* ordered Hf₀.₅Ti₀.₅S₂, ultrathin sheet, with the lattice vectors of HfTiSe₄: DFT-LDA EA 5.90 eV
* SnMgO₂, ultrathin sheet: GGA-PBEsol EA 2.89 eV
* InTe, sheet, on the lattice of InSe: GGA-PBEsol EA 3.74 eV
* indium(II) sulfide, ultrathin sheet: GGA-PBEsol EA 4.78 eV
* arsenious sulfide, ultrathin sheet, +2% in-plane uniaxial strain perpendicular to the shortest lattice vector, other dimensions fixed: GGA-PBEsol EA 3.88 eV
* ordered W₀.₅Mo₀.₅S₂, ultrathin sheet, uniaxially strained in-plane by +2%, normal to a shortest lattice vector: HSE06 hybrid DFT EA 3.99 eV
* HgSnBr₆, ultrathin sheet: LDA+U EA 5.14 eV
* W2S3Se, sheet, +2% biaxial strain in its plane: PBE0@PBE (remark: doubtful) EA 3.77 eV
* Ge2SSe, sheet: GGA-PBE EA 3.34 eV
* ordered GeSe₀.₅Te₀.₅, ultrathin sheet, uniaxially strained in-plane by -2%, normal to a shortest lattice vector: DFT-LDA EA 3.86 eV
* tungsten(IV) selenide, ultrathin sheet: GGA-PBE EA 3.52 eV
* Ge₂BiSb₃Te₈, ultrathin sheet, biaxially strained in plane by +1.5%: PBE0@PBE (remark: doubtful) EA 4.04 eV
* Ge₄NH₄I, ultrathin sheet: revPBE (remark: doubtful) EA 3.15 eV
* MoTe₄Br, ultrathin sheet, uniaxially strained in-plane by +2%, normal to a shortest lattice vector: GGA-PBEsol EA 4.01 eV
* SnGeS2Se2, sheet, -1% uniaxial strain along a shortest lattice vector: WC EA 5.51 eV
* diantimony trisulfide, ultrathin sheet: PBE+D3(BJ) EA 4.28 eV